According to hybrid DFT (HSE06), interstitial O near the interface of amorphous Al2O3 on β-Ga2O3(-201) (4.2 Å into the β-Ga2O3 from interface 1, bonded to 2 O at charge +2, bonded to 3 Ga at charge -2, Fermi level at the VBM of β-Ga2O3, against O2 molecules) (remark: one site in one model; not converged with the cell's size; not checked against measurements) has an E_f (q = -2) of 8.55 eV.
At the HISS level, N_O near the interface of the SiO2-capped polar faces of GaN (1.3 Å into the amorphous SiO2 from interface 1, the Ga face, (0001), of GaN against SiO2, at a site bonded to 1 Ga + 1 Si, Fermi level at the VBM of GaN, against N2 molecules and O2 molecules) (remark: one site in one model; includes a wider rearrangement of the stack; not converged with the cell's size; not checked against measurements) shows an E_f (q = +3) of 0.86 eV.
According to optB88-vdW//rev-vdW-DF2, Cu(CH3N(CH2)CH2CH(CH3)O)(dmap) adsorbed on Al/Cu-terminated θ-CuAl2(101) (dmap: 1-dimethylamino-2-propoxide) (remark: the same calculation in rev-vdW-DF2 missed its lab check; the surface itself rearranges; some starts fell apart, so it may be short-lived) has an E_f [Cu(s)/CH4(g)/NH3(g)/H2O(g)/H2(g) references] of 6.42 eV.
At the HSE06+D3(BJ) level, an O vacancy near the interface of amorphous SiO2 on monolayer MoS2 (5.5 Å into the amorphous SiO2 from interface 2, at a site bonded to 2 Si, Fermi level at the VBM of monolayer MoS2, against O2 molecules) (remark: one site in one model; not converged with the cell's size; not checked against measurements) shows an E_f (q = +2) of 7.03 eV.
At the optB88-vdW//rev-vdW-DF2 level, SiHCl2 adsorbed on Si-terminated PtSi(011) (axes b < a < c) precovered with 15.8 Si per nm² (1.58 nm² cell) (remark: the same calculation in rev-vdW-DF2 missed its lab check on clean surfaces; the surface itself rearranges; the layer rearranges into a higher form than its reference, and a lower one may exist; the search may have missed a lower arrangement of the layer) shows a ΔEf (vs. HCl(g), SiH4(g), H2(g)) of -2.64 eV and a change in adsorbate binding energy from the clean surface (positive = weakened, negative = strengthened) of 0.08 eV.
According to optB88-vdW//rev-vdW-DF2, SiH2CH3 on the Co/Si-terminated CoSi(100) surface at an initial Si adatom coverage of 13.7 nm⁻² (surface cell area 1.17 nm²) (remark: the same calculation in rev-vdW-DF2 missed its lab check on clean surfaces) has a ΔEf (vs. CH4(g), SiH4(g), H2(g)) of -0.67 eV and a change in adsorbate binding energy from the clean surface (positive = weakened, negative = strengthened) of 0.19 eV.
According to rev-vdW-DF2, Al(CH3CH(CH2)CH3)F/Ni2Al3(10-11) (Al termination) (remark: this method missed its lab check) has a formation energy (reference phases: Al(s), CH4(g), HF(g), H2(g)) of -0.09 eV.
At the HISS level, interstitial H near the interface of amorphous La2O3 on amorphous SiO2 (4.0 Å into the amorphous La2O3 from interface 1, bonded to 1 O at charge +2, bonded to 2 La at charge -1, Fermi level at the VBM of amorphous La2O3, against H2 molecules) (remark: one site in one model; the H stays a proton, with its electrons on the stack's own atoms; a charge may be bound only by the small cell; not checked against measurements) shows an E_f (q = 0) of 0.71 eV.